{"compound": "Zr", "space_group": "P63/mmc", "system": "cleavage along the (10-11) plane, cut between atomic planes 2.06 Å apart", "method": "r2SCAN", "remark": "r2SCAN probably overstates the clean faces' magnetism", "cleavage stress σ at an opening of 1.05 Å (unrelaxed) [GPa]": 15.1, "cleavage stress σ at an opening of 1.4 Å (unrelaxed) [GPa]": 13.7, "cleavage stress σ at an opening of 1.9 Å (unrelaxed) [GPa]": 10.6, "cleavage stress σ at an opening of 2.6 Å (unrelaxed) [GPa]": 6.30, "cleavage stress σ at an opening of 3.6 Å (unrelaxed) [GPa]": 2.24}
{"compound": "isolated GeO2(100) slab of 6 cation planes built from the α-PbO2-like Pbcn phase", "system": "indexed on a 4.3 × 5.3 × 4.8 Å cell, with 3 H2O taken up on each face per 25 Å² cell", "method": "r2SCAN+rVV10", "remark": "not checked against measurements; some molecules are loosely bound and turn easily; sensitive to the arrangement of H", "mean Bader charge of H2O bound to no cations (at the face with the higher vacuum level) [e]": 0.03}
{"compound": "the aqueous cleavage of the Si-O bond of SiH(GeH3)2-OH (a cluster model of SiGe) by OH⁻", "system": "3 further explicit waters, etchant at 1 mol/L, associative path", "method": "ωB97M-V/SMD//B3LYP-D4", "remark": "this method missed its lab check", "electronic energy change on forming the reactant complex from the isolated reactants [kJ/mol]": -77.9, "electronic energy change from the separated reactants to the first transition state (forming the Si-O bond) [kJ/mol]": -38.0, "electronic energy of the adduct intermediate relative to the separated reactants [kJ/mol]": -69.0, "electronic energy of TS2 (Si-O bond cleavage and H transfer) relative to the separated reactants [kJ/mol]": -35.1, "ΔE_el(separated reactants → product complex) [kJ/mol]": -77.9}
{"compound": "AuAl2", "space_group": "Fm-3m", "system": "vacancy-assisted rhodium migration, on Al's site, paired with a vacancy of Al, rich limits set by the pure elements or spontaneous vacancies, ignoring other compounds", "method": "PBEsol on r2SCAN geometries", "remark": "the same calculation in r2SCAN missed its lab check; diffusion in real samples may be far faster", "activation energy of diffusion with equilibrium vacancies, Au-rich [eV]": 2.05, "activation energy of diffusion with equilibrium vacancies, Al-rich [eV]": 2.73}